Computed values

Within PET-OMat-S (machine-learned potential), a neutral H interstitial in VMo3N4 (P-6m2) (32-atom cell, from the pure elements) is found to have a formation energy E_f of 1.24 eV.
Within HSE06, a neutral Zr-on-Mg antisite (next to 5 Au, 4 Mg and 4 Zr) in Mg3ZrAu2 (Pmc21) (24-atom cell, from the pure elements) (remark: doubtful: it includes the strain energy of another functional's geometry) is found to have a formation energy E_f of 0.51 eV.
A neutral H interstitial in La8As3PS4 (R-3m) (32-atom cell, from the pure elements) was studied in vdW-DF3-opt2 (remark: doubtful: it includes the strain energy of another functional's geometry), where its formation energy E_f equals 0.14 eV.
Within HSE06, a neutral vacancy on the Ga sublattice (VGa) in trigonal LaNi3GaB (P-31m, trigonal) (36-atom supercell, elemental reference states) (remark: doubtful: it includes the strain energy of another functional's geometry) is found to have a formation energy E_f of 0.84 eV.
Within r2SCAN+rVV10, a neutral Cr vacancy (site 2 of 3) in TlCr5S8 (C2/m) (28-atom cell, from the pure elements) (remark: not the ground state; doubtful: it includes the strain energy of another functional's geometry) is found to have a formation energy E_f of 4.22 eV.
Within r2SCAN+SOC, a neutral La-on-Au antisite defect (LaAu) in rhombohedral LaAuGa2 (R-3m, rhombohedral) (32-atom supercell, elemental reference states) is found to have a formation energy E_f of 1.82 eV.
Within PBEsol, a neutral vacancy on the Sn sublattice (VSn) (next to 2 Ge and 2 Sn) in triclinic Sn2Ge5 (P-1, triclinic) (supercell of 28 atoms, under tin-rich conditions) is found to have a formation energy E_f of 1.67 eV.
Within rVV10+SOC, a neutral Se vacancy (next to 1 Bi and 2 In) in Bi2InSe4Cl (C2/m) (24-atom cell, from the pure elements) (remark: doubtful: it includes the strain energy of another functional's geometry) is found to have a formation energy E_f of 1.69 eV.
Within PET-OMat-S (machine-learned potential), a neutral P-on-Se antisite defect (PSe) (site 1 of 2) in rhombohedral Y8PSe4S3 (R-3m, rhombohedral) (32-atom supercell, elemental reference states) is found to have a formation energy E_f of 0.20 eV.
Within r2SCAN+SOC, a neutral vacancy on the Ti sublattice (VTi) (15-fold site) in hexagonal Ti5Pt3 (P6_3/mcm, hexagonal) (supercell of 32 atoms, under titanium-rich conditions) (remark: doubtful: it includes the strain energy of another functional's geometry) is found to have a formation energy E_f of 3.47 eV.
A neutral interstitial Cu atom (Cu(i)) in triclinic AsNbO4 (P-1, triclinic) (36-atom supercell, elemental reference states) was studied in HSE06+D3(BJ) (remark: doubtful: it includes the strain energy of another functional's geometry), where its formation energy E_f equals 1.92 eV.
Within r2SCAN-L, a neutral Ta vacancy (next to 4 Ir, 4 Rh and 4 Ta) in Ta3IrRh2 (P4/mmm) (24-atom cell, from the pure elements) (remark: doubtful: it includes the strain energy of another functional's geometry) is found to have a formation energy E_f of 1.96 eV.
Within r2SCAN, a neutral vacancy on the Zn sublattice (VZn) (8-fold site) in rhombohedral Y4Zn3In (R-3m, rhombohedral) (32-atom supercell, elemental reference states) is found to have a formation energy E_f of 1.64 eV.
A neutral vacancy on the Te sublattice (VTe) (site 1 of 2) in rhombohedral Cd5Zn3S6Te2 (R3m, rhombohedral) (48-atom supercell, elemental reference states) was studied in optPBE-vdW (remark: doubtful: it includes the strain energy of another functional's geometry), where its formation energy E_f equals 0.05 eV.
A neutral vacancy on the Cl sublattice (VCl) (site 1 of 6) in triclinic FrBrCl3 (P1, triclinic) (30-atom supercell, elemental reference states) was studied in optB86b-vdW (remark: doubtful: it includes the strain energy of another functional's geometry), where its formation energy E_f equals 1.39 eV.
A neutral Ga-on-Sb antisite defect (GaSb) in tetragonal Ga4N2AsSb (P-4m2, tetragonal) (32-atom supercell, elemental reference states) was studied in rMS-RPBEl (remark: doubtful: it includes the strain energy of another functional's geometry), where its formation energy E_f equals -0.56 eV.